First-principles data

monoclinic HfO2 (P2_1/c), complex formed by an Y dopant on a Hf site and a W dopant on a Hf site (YHf–WHf), charge -1, spin 1, about C1 symmetry, nucleus: Hf with 7 O at 2.05 to 2.25 Å, 3.41 Å from the atom with the most spin by HSE06 -> net spin on the atom (in its Voronoi cell) 0.004 electrons, net d spin on the atom (in its PAW sphere) 0.003 electrons